Crystal & Symmetry & Method & S-wave velocity of the polycrystalline material [km s⁻¹] & Elastic Debye temperature θ_D [K] \\
\hline
AlInN2 & P-4m2 & PBEsol+D3 & 3.572 & 508.8 \\